DFT results

Q: What does rev-vdW-DF2 give for SiH2Cl on Si-terminated C54 TiSi2(111) with 10.3 preadsorbed Cl atoms per nm² (1.36 nm² of surface per periodic cell) (remark: the surface itself rearranges; an adsorbed state may be short-lived; the layer has a lower arrangement that the search missed; may include a further rebuilding of the surface)?
A: The shortest adsorbate-surface Si-Si bond length is 2.40 Å, the longest silicon-hydrogen bond length in the adsorbate is 1.49 Å and the Si–Cl bond distance in the adsorbate is 2.08 Å.

Q: What does r²SCAN give for an In atom (bonded to 6 O; 2.74 Å from the defect) at interstitial H (charge -1; as a hydroxyl; nearest metals In at 2.3 Å, In at 2.6 Å, In at 2.7 Å, In at 2.8 Å and In at 3.0 Å) in In2O3 (amorphous) (remark: not checked against measurements; a learned potential made the glass; it may ionize in a larger cell; metals trap two of the electrons, and in HSE06 such forms are almost never as stable as charge +1; includes a lasting rearrangement of the glass; without the cell's charged background, about 0.2 eV higher per unit of positive charge; with the core hole its sign may differ)?
A: The initial-state In 1s core-level binding energy shift relative to the In average in the defect-free film is -0.12 eV and the defect-induced initial-state shift in the In 1s binding energy of the same atom is 0.23 eV.

Task: estimate the HSE06 on r²SCAN geometries result for an O atom (neighbours Zn at 2.02 Å (which has 4 O), In at 2.08 Å (5 O), In at 2.12 Å (5 O), In at 2.32 Å (6 O); 2.94 Å from the defect) at an O vacancy holding one H (charge +1; as H on metal; the missing O was bonded to 4 In; nearest metals In at 2.1 Å, In at 2.2 Å, In at 2.8 Å, Zn at 3.2 Å and In at 3.2 Å) in amorphous In-Zn oxide (In:Zn = 1:1) (remark: such values missed their lab check; a learned potential made the glass; includes a lasting rearrangement of the glass).
Answer: ¹⁷O quadrupolar coupling constant C_Q -2.52 MHz and η (EFG) 0.55

Q: What does r²SCAN give for cubic NiAl (Pm-3m) (compressive loading in the [111] direction, uniaxial stress state)?
A: The length of the most stretched Ni–Al bond at 0% compressive strain is 2.477 Å, the length of the most stretched Ni–Al bond at 0.8% compressive strain is 2.479 Å, the length of the most stretched Ni–Al bond at 2% compressive strain is 2.481 Å, the length of the most stretched Ni–Al bond at 4% compressive strain is 2.484 Å, the length of the most stretched Ni–Al bond at 6% compressive strain is 2.488 Å and the length of the most stretched Ni–Al bond at 8% compressive strain is 2.492 Å.

Q: What does PBEsol ΔSCF on r²SCAN+rVV10 geometries give for an O atom (bonded to C, and to Cu of the surface) of intact adsorbed benzaldehyde on clean (111) surface of copper (θ = 1.14 nm⁻²) (remark: its lab check passed, but had no case like this)?
A: The O 1s BE (vs. EF, one-point calibration to experiment) is 530.43 eV.

Q: What does B2GP-PLYP-D3(BJ)//ωB97X-D3(BJ) give for the gas-phase dissociative electron attachment e⁻ + HfCl3(NEtMe) → HfCl2(NEtMe) + Cl⁻ (remark: not checked against measurements)?
A: The thermochemical threshold Eth(0 K) is 1.87 eV.

Task: estimate the rev-vdW-DF2 result for cyclo[C(CH2CH3)(SiCl)CHCHCHCH] adsorbed on Ru/Si-terminated CsCl-type RuSi(110).
Answer: total net Bader charge summed over the adsorbate atoms -0.04 e, adsorption-induced work function change at a coverage of one adsorbate per 0.97 nm² -0.69 eV and highest unscaled harmonic adsorbate frequency ω_max 3090 cm⁻¹

Task: estimate the HSE06 on r²SCAN geometries result for an O atom (bonded to 1 Ga and 3 Zn; 2.90 Å from the defect) at an O vacancy (charge 0; the missing O was bonded to 1 In and 3 Zn; nearest metals Zn at 1.5 Å, Zn at 1.7 Å, In at 1.9 Å, Zn at 2.5 Å and Zn at 3.6 Å) in In-Ga-Zn oxide (amorphous, 1:1:4 metal atomic ratio) (remark: such values missed their lab check; a learned potential made the glass).
Answer: ¹⁷O quadrupolar coupling constant C_Q -2.91 MHz

Task: estimate the rev-vdW-DF2//r²SCAN+rVV10 result for the reaction CH3(g) + H* → CH4(g) (abstraction by a radical) at a surface Si atom on H-covered Si(110) (1.25 nm² cell) (remark: not checked against measurements).
Answer: E_ads before reaction (negative = bound) -0.12 eV, E_rxn (non-interacting reactants to non-interacting products) -1.31 eV, reaction energy from isolated reactants to adsorbed products (before desorption) -1.42 eV and energy of desorption of the volatile reaction product 0.11 eV

Q: What does a collision-limit estimate on CCSD(T)//PBE0-D3(BJ) give for the gas-phase reaction FeCpMe(CO)2 → FeCpMe(CO) + CO (remark: not checked against measurements; a large T1 diagnostic)?
A: The upper-limit estimate of log10(k∞ / s⁻¹) at T = 200 °C is 0.7, the upper-limit estimate of log10(k∞ / s⁻¹) at T = 300 °C is 4.0 and the upper-limit estimate of log10(k∞ / s⁻¹) at T = 400 °C is 6.2.

Task: estimate the PBE0-D3(BJ) result for the gas-phase reaction Ta(OEt)5 + H2O → Ta(OH)(OEt)4 + EtOH (remark: not checked against measurements).
Answer: ΔH_298K for the reaction 11.5 kJ/mol and molar reaction entropy Δ_rS_m at 298 K and 1 bar 27 J/(mol K)

Q: What does transition-state theory on HSE06-D3(BJ)//r²SCAN+rVV10 give for H2 adsorbed on amorphous Si3N4 with 4.3 NH2 and 4.3 NH per nm², carrying the product of N-H* + Ru(EtCp)2 → N-Ru(EtCp)* + EtCpH (surface cell area 1.16 nm², p = 10 Pa) (remark: not checked against measurements; one patch of a glass that a learned potential made; the precursor's own reaction is doubtful; the slab has a lower form)?
A: The log10 θ_mol,eq (fractional, non-reactive) at 250 °C is -7.2.

Task: estimate the r²SCAN-D4//ωB97X-D3(BJ) result for electron-impact ion-pair formation of Zn⁺ and Cl⁻ from gas-phase ZnCl (remark: not checked against measurements).
Answer: thermochemical threshold Eth(0 K) 8.21 eV

Q: What does HSE give for Ge at the Sb position (GeSb) in antimonselite (Sb2Se3) (substitutional on Wyckoff letter c (multiplicity 4), selenium coordination number 6, mean neighbour distance 2.95 Å) (remark: not checked against measurements)?
A: The highest stable defect charge state is 3 e and the minimum stable charge q_min is -1 e.

Task: estimate the scalar-relativistic Hartree-Fock result for the Fe–Ni pair (neutral atoms, isolated) (lowest state identified, atoms colliding head-on, vs. initial relative kinetic energy) (remark: not checked against measurements).
Answer: r_min at 3000 eV 0.3697 Å

Task: estimate the ωB97X-D3(BJ) result for gaseous Zr(OMe)3(SMe)⁺ (doublet, cation of: (methanethiolato)trimethoxozirconium).
Answer: net Hirshfeld charge on the Zr atom 0.88 e, Hirshfeld q(OMe) per ligand -0.11 e, Hirshfeld charge on the methanethiolato ligand 0.45 e, spin population (Hirshfeld) of the zirconium atom 0.03, Hirshfeld spin population per methoxide ligand 0.01 and Hirshfeld spin population on the methanethiolato ligand 0.95

Q: What does r²SCAN with semicore states give for an O atom (bonded to 2 In and 1 Ga at 1.85 to 2.25 Å) in amorphous In-Ga oxide (In:Ga = 2:1) (defect-free, quenched sample 2) (remark: such values missed their lab check; a learned potential made the glass)?
A: The ¹⁷O quadrupolar coupling constant C_Q is -2.42 MHz.

Q: What does HSE give for Li at the Zn position paired with Li at the Zn position (LiZn–LiZn) in monoclinic InGaZnO4 (P2/m) (cation-ordered structure, lowest-energy configuration for each charge state) (remark: the pair may not be bound; the supercell may bias an open shell's anisotropy; not checked against measurements)?
A: The ε(-1/-2) − E_VBM at ΔV/V = -1.5% (hydrostatic) is 1.247 eV, the ε(-1/-2) − E_VBM at ΔV/V = +1.5% (hydrostatic) is 1.314 eV, the thermodynamic transition level ε(-1/-2) relative to the valence band maximum under -2% biaxial strain in the (001) plane is 1.432 eV, the thermodynamic transition level ε(-1/-2) relative to the valence band maximum under +2% biaxial strain in the (001) plane is 1.083 eV, the defect level E(-1/-2) − Ev, uniaxially stressed along [100] to -1% strain is 1.296 eV and the defect level E(-1/-2) − Ev, uniaxially stressed along [100] to +1% strain is 1.267 eV.

Task: estimate the r²SCAN ΔSCF on r²SCAN+rVV10 geometries result for a C atom (in C5H13O2Si; bonded to 3 H and O; one of 2 alike) of the adsorbed product of the step O-H* + Si(nPr)(OMe)3 → O-Si(nPr)(OMe)2* + MeOH on amorphous SiO2 surface with OH at an areal density of 4.1 nm⁻² (θ = 0.69 nm⁻²) (remark: not checked against measurements; one small patch, and a learned potential made the glass; the surface is metastable, as it has a lower form; the product may have lower forms).
Answer: core-level C 1s binding-energy shift (relative to C bonded to 3 H and O in gaseous Si(nPr)(OMe)3) 0.24 eV, initial-state part of the C 1s shift (relative to C bonded to 3 H and O in gaseous Si(nPr)(OMe)3) 0.83 eV and final-state (screening) part of the C 1s shift (relative to C bonded to 3 H and O in gaseous Si(nPr)(OMe)3) -0.59 eV

Task: estimate the HSE06-D3(BJ)//r²SCAN+rVV10 result for the reaction Cu* + 2 Cl* + HI(g) → Cu vacancy + CuClI(g) + HCl(g) at a top Cu atom (originally bonded to 4 Cl) on CuCl2 (001) surface (simulation cell with a 1.67 nm² cross-section parallel to the surface) (remark: r2SCAN+rVV10 missed its lab check on which materials etch; a lower magnetic state may exist; its electronic state is in doubt).
Answer: energy change of the overall reaction per etched atom 3.29 eV

Q: What does GGA-PBEsol give for monoclinic ZrO2 (P21/c) with compensating vacancies on 3.12% of the O sites and 12.5 cat.% La successively filling adjacent cation planes perpendicular to the b axis of the polar phase (supercell of Zr28La4O62, σij = 0 for all components) (remark: not checked against measurements)?
A: The relative energy (polar Pca2_1 phase = 0) is -15.8 meV per formula unit.

Task: estimate the B2GP-PLYP-D3(BJ)//ωB97X-D3(BJ) result for the gas-phase dissociation BMe2(StBu) → BMe2 + StBu (remark: not checked against measurements).
Answer: bond dissociation energy (BDE) at 0 K 4.45 eV

Q: What does DFT-LDA give for antipolar orthorhombic (Pbca) ZrO2 doped with 6.25 cat.% Sm, charge-compensated by oxygen vacancies on 1.56% of the O sites (stress-free, Zr30Sm2O63 SQS supercell, one configuration) (remark: not checked against measurements)?
A: The min(apc, bpc, cpc) is 5.009 Å, the pseudocubic lattice parameter bpc, with apc ≤ bpc ≤ cpc is 5.065 Å and the longest pseudocubic lattice constant is 5.227 Å.

Q: What does transition-state theory on optB88-vdW//r²SCAN+rVV10 give for the reaction BuCHCH2 → C6H11* + H* (by C-H scission; BuCHCH2 = 1-hexene) on bare Ru(0001) (1.01 nm² cell, gas at 10 Pa) (remark: r2SCAN+rVV10 missed its lab check on sticking probabilities)?
A: The Arrhenius activation energy Ea with the adsorbed state as initial state, T = 250 °C is 0.22 eV, the log k (base 10, k in s⁻¹) for the surface reaction from the adsorbed state at 250 °C is 11.2, the decadic logarithm of the reverse reaction rate constant, k in s⁻¹, at 250 °C is 7.2 and the log10 of the reactive sticking probability at 250 °C is 0.0.

Task: estimate the HSE result for a normal near-interfacial Si-Si bond (S added) in SiO2-on-Si(001) model 3 (1.6 Å deep in Si, measured from interface 1) (remark: one site in one model).
Answer: total spin moment in charge state 0 0.00 μB, d(S–Si), shortest bond of the S atom, q = 0 2.118 Å and partial charge of the sulfur atom from intrinsic atomic orbitals, charge state 0 -0.45 e

Q: What does PBE0-D3(BJ)//ωB97X-D3(BJ) give for gaseous Pd(OH)2⁺ (quartet, cation of: dihydroxopalladium) (remark: the doublet is spin-contaminated, so the true gap may differ much)?
A: The electronic energy of the doublet relative to the quartet is 0.22 eV.

Q: What does GGA-PBEsol give for C migration by the interstitial mechanism in HfZrO4 (Pc) (an ordered alloy, path: the lowest for long-range travel along one line, charge +4) (remark: not checked against measurements)?
A: The migration barrier Em is 0.89 eV.

Q: What does scalar-relativistic ωB97M-V give for an isolated pair of neutral N and Sc atoms (lowest electronic state found, spin-unrestricted) (remark: unlike r2SCAN's)?
A: The Nα − Nβ at R = 0.125 Å is 2, the Nα − Nβ at R = 0.15 Å is 2, the Nα − Nβ at R = 0.2 Å is 2, the Nα − Nβ at R = 0.25 Å is 2, the Nα − Nβ at R = 0.3 Å is 2 and the Nα − Nβ at R = 0.35 Å is 2.

Task: estimate the ωB97M-V//ωB97X-D3(BJ) result for gaseous SnFBr2 (name: dibromofluorotin) (remark: not checked against measurements).
Answer: vertical ionization potential 9.59 eV, adiabatic ionization potential 8.69 eV, electron affinity (vertical) 3.34 eV, electron affinity (adiabatic) 4.05 eV and VDE (anion) 4.44 eV

Task: estimate the ωB97M(2)//PBE0-D3(BJ) result for the gas-phase reaction Ga(NMe2)3 + H2S → Ga(NMe2)2(SH) + HNMe2 (remark: not checked against measurements; the reactants first form a complex; the barrier from the reactants' complex may be much higher).
Answer: HTS − ΣH(separated reactants) at 298 K, one step -1.2 kJ/mol

Q: What does CCSD(T)//ωB97X-D3(BJ) give for the electron-impact fragmentation of SnClI gas into the cation SnI⁺ and the atomic anion Cl⁻ (remark: not checked against measurements)?
A: The thermochemical threshold Eth(0 K) is 7.24 eV.

Task: estimate the r²SCAN + T-matrix and Boltzmann transport result for Ni at the C position (NiC) in 3C-SiC (q = +2, Ni relaxed into a vacancy–Ni_i-like complex, phonon–electron scattering omitted, n_def = 1 × 10^20 cm^-3) (remark: this method missed its lab check on dopants that give free carriers).
Answer: average phonon-defect relaxation rate 1/τ at 2 THz, mass mismatch only 0.20 ns⁻¹, average phonon-defect relaxation rate 1/τ at 3 THz, mass mismatch only 1.2 ns⁻¹, average phonon-defect relaxation rate 1/τ at 4 THz, mass mismatch only 5.4 ns⁻¹, average phonon-defect relaxation rate 1/τ at 6 THz, mass mismatch only 75 ns⁻¹, average phonon-defect relaxation rate 1/τ at 8 THz, mass mismatch only 130 ns⁻¹ and average phonon-defect relaxation rate 1/τ at 12 THz, mass mismatch only 49 ns⁻¹